Compound & Symmetry & System & Functional & Remark & Result \\
\hline
orthorhombic Mg₂ZnSe₂S & Cmc2₁, orthorhombic & Hᵢ center, under the most favorable growth conditions for the defect & r²SCAN with HSE06 band edges & - & formation energy with the Fermi level at midgap 1.95 eV \\
monoclinic ZrO₂ & P2₁/c, monoclinic & Hᵢ-Vac_{Zr} pair & HSE06 & the host may rearrange around v_Zr–H_i(0) & μ_spin(q = 0) 1 Bohr magnetons \\